Simulation summary

## polar orthorhombic (Pca21) HfO<sub>2</sub> with N on 3.12% of the anion sites and compensating vacancies on 1.56% of the O sites, (001)-oriented film, 0% biaxial strain, Hf<sub>32</sub>O<sub>61</sub>N<sub>2</sub> supercell
r2SCAN+rVV10 results
remark: not checked against measurements
mean static k value at fixed strain: 20.8
film k value (static, out-of-plane, fixed strain): 21.6
⟨ε<sub>∞</sub>⟩: 4.80
κ along the long axis a (static, fixed strain): 18.8
ε<sub>22</sub>^S (static): 21.9
clamped static relative permittivity along the polar axis c: 21.6

## perovskite BaTiO3 with 1 Ga for Ti and 1 interstitial H in 8 formula units, lowest arrangement found, stress-free, space group P1, pseudocubic axes a ≤ b ≤ c, single domain at 0 K and fixed strain
PBEsol results
remark: the same calculation in r2SCAN+rVV10 missed its lab check; the cell is polar, so this may be a frozen ferroelectric's response
mean static relative permittivity: 93.1
ε<sub>a</sub>(0): 197
static relative permittivity along the b axis: 46.4
static dielectric tensor component ε<sub>cc</sub>: 36.0

## t-HfO<sub>2</sub>:Li (P42/nmc) with 6.25% Li on the cation sublattice and 4.69% charge-compensating V_O on the O sublattice, zero pressure, one Hf<sub>30</sub>Li<sub>2</sub>O<sub>61</sub> SQS
LDA results
remark: the same calculation in r2SCAN+rVV10 missed its lab check; the tetragonal cell is distorted, and is tetragonal only on average
mean static k value at fixed strain: 34.4
lowest principal static κ at fixed strain: 22.3
intermediate principal value of the clamped static dielectric tensor: 23.8
highest principal component of the static clamped-strain permittivity: 57.2

## Ruddlesden-Popper Sr4Ti3O10 with 1 La for Sr and 1 Sc for Ti in 2 formula units, lowest arrangement found, stress-free, space group P1, the ideal Ruddlesden-Popper cell's axes a ≤ b, single domain at 0 K and fixed strain
LDA results
remark: the same calculation in r2SCAN+rVV10 missed its lab check; the Ruddlesden-Popper cell can't hold tilts that may lower it; the cell is polar, so this may be a frozen ferroelectric's response
mean static relative permittivity: 71.4
ε<sub>a</sub>(0): 99.2
static relative permittivity along the b axis: 85.0
static dielectric tensor component ε<sub>cc</sub>: 30.0

## RP-phase Sr<sub>4</sub>Zr<sub>3</sub>O<sub>10</sub>, monodomain epitaxial (001) film, misfit strain -2%, P21/c symmetry, a ≤ b in the ideal RP setting, at 0 K and constant strain
LDA results
remark: not checked against measurements; the Ruddlesden-Popper cell can't hold tilts that may lower it
mean static relative permittivity: 28.1
zero-frequency dielectric constant for E ⊥ film plane: 23.1
ε<sub>a</sub>(0): 30.6
static relative permittivity along the b axis: 30.6
static dielectric tensor component ε<sub>cc</sub>: 23.1

## perovskite BaTiO<sub>3</sub> with 1 La and 1 Li both substituting for Ba per 8 formula units, lowest-energy arrangement found, stress-free relaxation, SG P4mm, pseudocubic axes chosen so a ≤ b ≤ c, single domain at 0 K with strain fixed
PBEsol results
remark: the same calculation in r2SCAN+rVV10 missed its lab check; a very soft mode makes the permittivity uncertain along one axis; functionals disagree over twofold along one direction; the cell is polar, so this may be a frozen ferroelectric's response
mean static relative permittivity: 840
ε<sub>a</sub>(0): 1240
static relative permittivity along the b axis: 1240
static dielectric tensor component ε<sub>cc</sub>: 32.8

## polar orthorhombic (Pca21) Hf0.5Zr0.5O2 with La on 9.38% of the cation sites and V on 9.38% of the cation sites, stress-free, one quasi-random Hf13Zr13La3V3O64 cell
r2SCAN+rVV10 results
remark: the polar phase is strongly distorted
mean static k value at fixed strain: 31.7
κ along the long axis a (static, fixed strain): 22.8
ε<sub>22</sub>^S (static): 32.0
clamped static relative permittivity along the polar axis c: 40.3

## Hf<sub>0.25</sub>Zr<sub>0.75</sub>O<sub>2</sub>:Mg (Pca2₁, 6.25% cation-site substitution, 3.12% of O sites vacant for charge balance), zero pressure, one Zr<sub>23</sub>Hf<sub>7</sub>Mg<sub>2</sub>O<sub>62</sub> SQS
r2SCAN+rVV10 results
mean static k value at fixed strain: 24.4
κ along the long axis a (static, fixed strain): 20.3
ε<sub>22</sub>^S (static): 24.8
clamped static relative permittivity along the polar axis c: 28.0

## monoclinic (P21/c) HfO2 with Ba on 3.12% of the cation sites and W on 3.12% of the cation sites, stress-free, one quasi-random Hf30BaWO64 cell
LDA results
mean static k value at fixed strain: 18.7
lowest principal static κ at fixed strain: 15.2
intermediate principal value of the clamped static dielectric tensor: 19.5
highest principal component of the static clamped-strain permittivity: 21.4

## polar orthorhombic (Pca21) Hf0.5Zr0.5O2 with uncompensated vacancies on 3.12% of the O sites, (001) film at -2% biaxial strain, one quasi-random Hf16Zr16O62 cell
r2SCAN+rVV10 results
remark: not checked against measurements
mean static k value at fixed strain: 21.5
film k value (static, out-of-plane, fixed strain): 23.0
⟨ε<sub>∞</sub>⟩: 5.30
κ along the long axis a (static, fixed strain): 19.1
ε<sub>22</sub>^S (static): 22.6
clamped static relative permittivity along the polar axis c: 23.0

## polar orthorhombic (Pca21) ZrO<sub>2</sub> with Sc on 12.5% of the cation sites and Mo on 6.25% of the cation sites, zero pressure, one Zr<sub>26</sub>Sc<sub>4</sub>Mo<sub>2</sub>O<sub>64</sub> SQS
r2SCAN results
mean static k value at fixed strain: 27.9
κ along the long axis a (static, fixed strain): 21.5
ε<sub>22</sub>^S (static): 30.3
clamped static relative permittivity along the polar axis c: 31.9

## rutile TiO<sub>2</sub> with 1 Ti replaced by W and 2 O by N in a supercell of 16 formula units, most favourable arrangement found, vanishing stress tensor, Fmm2, reference rutile axes a ≤ b, single domain at 0 K, mechanically clamped
PBEsol results
remark: the same calculation in r2SCAN+rVV10 missed its lab check; a very soft mode makes the permittivity uncertain along one axis; functionals disagree over twofold along one direction; the cell is polar, so this may be a frozen ferroelectric's response; undoped rutile TiO2 comes out much too soft
mean static relative permittivity: 293
ε<sub>a</sub>(0): 339
static relative permittivity along the b axis: 339
static dielectric tensor component ε<sub>cc</sub>: 200

## tetragonal (P42/nmc) ZrO2 with Y on 3.12% of the cation sites, Gd on 3.12% of the cation sites and compensating vacancies on 1.56% of the O sites, stress-free, one quasi-random Zr30YGdO63 cell
LDA results
remark: the same calculation in r2SCAN+rVV10 missed its lab check
mean static k value at fixed strain: 35.9
lowest principal static κ at fixed strain: 23.6
intermediate principal value of the clamped static dielectric tensor: 40.3
highest principal component of the static clamped-strain permittivity: 43.8

## 8-formula-unit perovskite SrZrO<sub>3</sub> cell containing 2 Y in place of Zr and 1 vacant O site, 0 K clamped monodomain response, lowest-energy atomic arrangement found, zero-stress geometry in Pm, axes a<sub>pc</sub> ≤ b<sub>pc</sub> ≤ c<sub>pc</sub>
PBEsol results
remark: the same calculation in r2SCAN+rVV10 missed its lab check; the cell is polar, so this may be a frozen ferroelectric's response
mean static relative permittivity: 35.1
ε<sub>a</sub>(0): 44.8
static relative permittivity along the b axis: 29.4
static dielectric tensor component ε<sub>cc</sub>: 31.1

## Pca2₁ ZrO<sub>2</sub> with 6.25% Sc on cation sites and 3.12% H on anion sites, zero pressure, one Zr<sub>30</sub>Sc<sub>2</sub>O<sub>62</sub>H<sub>2</sub> SQS
PBEsol results
mean static k value at fixed strain: 25.7
κ along the long axis a (static, fixed strain): 22.0
ε<sub>22</sub>^S (static): 27.5
clamped static relative permittivity along the polar axis c: 27.4

## 8-formula-unit perovskite SrZrO<sub>3</sub> cell containing 2 Er in place of Zr and 1 vacant O site, 0 K clamped monodomain response, lowest-energy atomic arrangement found, zero-stress geometry in Pm, axes a<sub>pc</sub> ≤ b<sub>pc</sub> ≤ c<sub>pc</sub>
LDA results
remark: the same calculation in r2SCAN+rVV10 missed its lab check; the cell is polar, so this may be a frozen ferroelectric's response
mean static relative permittivity: 30.1
ε<sub>a</sub>(0): 36.1
static relative permittivity along the b axis: 26.1
static dielectric tensor component ε<sub>cc</sub>: 28.1

## 8-formula-unit perovskite BaZrO<sub>3</sub> cell containing 1 Zn in place of Zr and 1 vacant O site, most stable configuration found, fully relaxed cell, monoclinic Cm, pseudocubic a ≤ b ≤ c, monodomain, constant strain, T = 0 K
r2SCAN+rVV10 with PBEsol's Born charges and ε∞ results
remark: this method missed its lab check; the cell is polar, so this may be a frozen ferroelectric's response; its symmetry isn't settled
mean static relative permittivity: 41.8
lower bound on the static permittivity along a: 37
lower bound on the static permittivity along b: 37
static dielectric tensor component ε<sub>cc</sub>: 42.0

## (Y, V)-codoped t-Hf<sub>0.5</sub>Zr<sub>0.5</sub>O<sub>2</sub> (P42/nmc) with dopants on 9.38% and 9.38% of cation sites, respectively, zero pressure, one Hf<sub>13</sub>Zr<sub>13</sub>Y<sub>3</sub>V<sub>3</sub>O<sub>64</sub> SQS
HSE06 results
remark: the same calculation in r2SCAN+rVV10 missed its lab check; the tetragonal cell is distorted, and is tetragonal only on average
mean static k value at fixed strain: 36.5
lowest principal static κ at fixed strain: 24.6
intermediate principal value of the clamped static dielectric tensor: 38.3
highest principal component of the static clamped-strain permittivity: 46.6

## polar orthorhombic (Pca21) HfO<sub>2</sub> with La on 6.25% of the cation sites and V on 6.25% of the cation sites, zero pressure, one Hf<sub>28</sub>La<sub>2</sub>V<sub>2</sub>O<sub>64</sub> SQS
HSE06 results
remark: linear only in small fields
mean static k value at fixed strain: 28.6
κ along the long axis a (static, fixed strain): 24.7
ε<sub>22</sub>^S (static): 28.6
clamped static relative permittivity along the polar axis c: 32.5

## Pca21-phase ZrO<sub>2</sub> with strontium on 3.12% of its cation sites, 1.56% of its O sites vacant to compensate and a further 3.12% vacant without compensation, zero pressure, one Zr<sub>31</sub>SrO<sub>61</sub> SQS
r2SCAN+rVV10 results
remark: not checked against measurements
mean static k value at fixed strain: 26.0
⟨ε<sub>∞</sub>⟩: 5.41
κ along the long axis a (static, fixed strain): 21.9
ε<sub>22</sub>^S (static): 26.5
clamped static relative permittivity along the polar axis c: 29.7

## 8-formula-unit CaTiO<sub>3</sub> perovskite supercell with 1 Sr substituted for Ca and 1 Hf for Ti, one special quasirandom structure, stress-free geometry, space group P1, pseudocubic a ≤ b ≤ c, mechanically clamped single domain at 0 K
r2SCAN+rVV10 with PBEsol's Born charges and ε∞ results
remark: this method missed its lab check; the perovskite cell's tilts and polarity may come from its cation order; a very soft mode makes the permittivity uncertain along one axis; the cell is polar, so this may be a frozen ferroelectric's response; r2SCAN+rVV10 overestimates undoped CaTiO3's permittivity
mean static relative permittivity: 203
ε<sub>a</sub>(0): 373
static relative permittivity along the b axis: 130
static dielectric tensor component ε<sub>cc</sub>: 107

## Se-substituted polar orthorhombic Hf<sub>0.5</sub>Zr<sub>0.5</sub>O<sub>2</sub> (Pca2_1) with Se on 6.25% of the anion sites, zero pressure, one Hf<sub>16</sub>Zr<sub>16</sub>O<sub>60</sub>Se<sub>4</sub> SQS
r2SCAN+rVV10 results
mean static k value at fixed strain: 27.7
κ along the long axis a (static, fixed strain): 23.3
ε<sub>22</sub>^S (static): 26.0
clamped static relative permittivity along the polar axis c: 33.7

## TiO<sub>2</sub>:Zn,Ta (rutile, 2 Zn_Ti + 4 Ta_Ti in 12 f.u.), lowest arrangement found, stress-free, space group Cmmm, the ideal rutile cell's axes a ≤ b, single domain at 0 K and fixed strain
r2SCAN+rVV10 with PBEsol's Born charges and ε∞ results
remark: this method missed its lab check; undoped rutile TiO2 comes out much too soft
mean static relative permittivity: 117
ε<sub>a</sub>(0): 133
static relative permittivity along the b axis: 133
static dielectric tensor component ε<sub>cc</sub>: 85.7

## cation–anion co-doped tetragonal HfO<sub>2</sub> (P42/nmc) with Al on 6.25% of cation sites and H on 3.12% of anion sites, zero pressure, one Hf<sub>30</sub>Al<sub>2</sub>O<sub>62</sub>H<sub>2</sub> SQS
HSE06 results
remark: the same calculation in r2SCAN+rVV10 missed its lab check; the tetragonal cell is distorted, and is tetragonal only on average; the cell is held, and may deform if free; functionals disagree widely
mean static k value at fixed strain: 31.1
lowest principal static κ at fixed strain: 16.8
intermediate principal value of the clamped static dielectric tensor: 34.0
highest principal component of the static clamped-strain permittivity: 42.5

## perovskite SrTiO<sub>3</sub>/SrZrO<sub>3</sub> (110) superlattice, 2/2 period, free-standing, monoclinic Pc, a<sub>pc</sub> ≤ b<sub>pc</sub>, one domain at 0 K, constant strain
r2SCAN+rVV10 with PBEsol's Born charges and ε∞ results
remark: this method missed its lab check; the cell is polar, so this may be a frozen ferroelectric's response; omits the quantum motion that keeps real SrTiO3 non-polar
mean static relative permittivity: 54.1
static dielectric constant perpendicular to the layers: 71.6
ε<sub>a</sub>(0): 66.3
static relative permittivity along the b axis: 66.3
static dielectric tensor component ε<sub>cc</sub>: 29.8

## tetragonal (P42/nmc) Hf0.25Zr0.75O2 with La on 6.25% of the cation sites and compensating vacancies on 1.56% of the O sites, stress-free, one quasi-random Zr23Hf7La2O63 cell
LDA results
remark: the same calculation in r2SCAN+rVV10 missed its lab check
mean static k value at fixed strain: 45.0
lowest principal static κ at fixed strain: 22.6
intermediate principal value of the clamped static dielectric tensor: 51.6
highest principal component of the static clamped-strain permittivity: 60.7

## Pca2₁ ZrO<sub>2</sub> with 6.25% Al on cation sites and 3.12% Cl on anion sites, zero pressure, one Zr<sub>30</sub>Al<sub>2</sub>O<sub>62</sub>Cl<sub>2</sub> SQS
LDA results
mean static k value at fixed strain: 25.6
κ along the long axis a (static, fixed strain): 20.1
ε<sub>22</sub>^S (static): 27.3
clamped static relative permittivity along the polar axis c: 29.4

## Sr<sub>4</sub>Ti<sub>3</sub>O<sub>10</sub>:Ca (Ruddlesden-Popper structure, 1 Ca in place of Sr per 2 f.u.), stress-free, space group P1, the ideal Ruddlesden-Popper cell's axes a ≤ b, single domain at 0 K and fixed strain
PBEsol results
remark: the same calculation in r2SCAN+rVV10 missed its lab check; the cell is polar, so this may be a frozen ferroelectric's response
mean static relative permittivity: 214
ε<sub>a</sub>(0): 373
static relative permittivity along the b axis: 226
static dielectric tensor component ε<sub>cc</sub>: 42.4

## perovskite CaTiO<sub>3</sub> with 1 In and 1 Ta both substituting for Ti per 8 formula units, lowest-energy configuration found, zero stress, space group P1, pseudocubic axes a ≤ b ≤ c, single-domain response at 0 K and constant strain
r2SCAN+rVV10 with PBEsol's Born charges and ε∞ results
remark: this method missed its lab check; the cell is polar, so this may be a frozen ferroelectric's response; r2SCAN+rVV10 overestimates undoped CaTiO3's permittivity
mean static relative permittivity: 123
ε<sub>a</sub>(0): 158
static relative permittivity along the b axis: 118
static dielectric tensor component ε<sub>cc</sub>: 94.3

## cation–anion co-doped tetragonal HfO<sub>2</sub> (P42/nmc) with Gd on 12.5% of cation sites and F on 6.25% of anion sites, zero pressure, one Hf<sub>28</sub>Gd<sub>4</sub>O<sub>60</sub>F<sub>4</sub> SQS
PBEsol results
remark: the same calculation in r2SCAN+rVV10 missed its lab check; the tetragonal cell is distorted, and is tetragonal only on average
mean static k value at fixed strain: 39.3
lowest principal static κ at fixed strain: 22.2
intermediate principal value of the clamped static dielectric tensor: 36.5
highest principal component of the static clamped-strain permittivity: 59.2

## (Ge, Ce) co-doped monoclinic Hf<sub>0.5</sub>Zr<sub>0.5</sub>O<sub>2</sub> (P21/c) with 3.12% Ge and 3.12% Ce on the cation sites, zero pressure, one Hf<sub>15</sub>Zr<sub>15</sub>GeCeO<sub>64</sub> SQS
r2SCAN+rVV10 results
mean static k value at fixed strain: 19.0
lowest principal static κ at fixed strain: 15.9
intermediate principal value of the clamped static dielectric tensor: 19.5
highest principal component of the static clamped-strain permittivity: 21.7

## polar orthorhombic (Pca21) HfO<sub>2</sub> with N on 3.12% of the anion sites and H on 3.12% of the anion sites, variable-cell relaxation to zero stress, Hf<sub>32</sub>O<sub>60</sub>N<sub>2</sub>H<sub>2</sub> supercell
PBEsol results
mean static k value at fixed strain: 22.0
κ along the long axis a (static, fixed strain): 19.9
ε<sub>22</sub>^S (static): 23.4
clamped static relative permittivity along the polar axis c: 22.6